First-principles data

ZrTiW4 (F-43m, #216) by r2SCAN → nearest neighbours (W–W) 2.66 Å, nearest neighbours (Ti–W) 3.13 Å, nearest neighbours (Zr–W) 3.13 Å
NaGdBr4 (P-1, #2) by r²SCAN+rVV10 → site moments (Gd) 6.97 μB
K4HgBr6 (P4/mnc, #128) by r²SCAN+rVV10 → mean Bader charge (K) 0.84 e, mean Bader charge (Hg) 0.68 e, mean Bader charge (Br) -0.68 e
Ti4CN2 (Cmcm) by r2SCAN (remark: metallic, and in good metals electrons carry most of the heat) → bulk over shear modulus 1.62, longitudinal sound speed 9.38 km/s, transverse sound speed 5.46 km/s, mean sound speed 6.05 km/s, Debye temperature 821 K, minimum lattice thermal conductivity 2.3 W/(m K)
Zr6PdAl2 (P-62m, #189) by r2SCAN → energy of formation -0.41 eV/atom
La2Pt2Sn (P4/mbm, #127) by r2SCAN → energy of formation -1.19 eV/atom
C11H10ClNO3 (P21, #4) by r²SCAN+rVV10 → energy of formation -0.29 eV/atom
NaVMoO6 (Cm) by r2SCAN → electron density of states mass 22 m_e, effective density of conduction states at 300 K 2.5e+21 per cm³, distance to the next conduction band 0.23 eV, hole mass 6.6 m_e, hole density of states mass 10 m_e, effective density of valence states at 300 K 8e+20 per cm³
FrRbTe2 (Pnma, #62) by r²SCAN+rVV10 → volume 50.9 Å³/atom
K3CuMg2F9 (C2/m, #12) by r2SCAN → net moment 0.00 μB/atom
MnHfN2 (I41/amd) by r2SCAN → absorption of a small sphere in water (400 to 700 nm) 7.9 μm²/μm³, absorption of a small sphere in water (700 to 1350 nm) 18 μm²/μm³
Y3ScRh4 (P4/mmm) by r2SCAN → elastic constant (C11) 180 GPa, elastic constant (C12) 84.6 GPa, elastic constant (C13) 102 GPa, elastic constant (C33) 174 GPa, elastic constant (C44) 40.6 GPa, elastic constant (C66) 38.9 GPa